First-principles data

Silicon on the hafnium site next to lanthanum on the hafnium site in baddeleyite-type hafnium oxide (charge 0, spin 1/2, about C1 symmetry, nucleus: Hf with 7 O at 2.04 to 2.23 Å, 2.17 Å from the atom with the most spin) was studied in PBEsol on HSE06 geometries (remark: a lower, rearranged state exists), where its Voronoi spin population of the atom equals -0.004 electrons.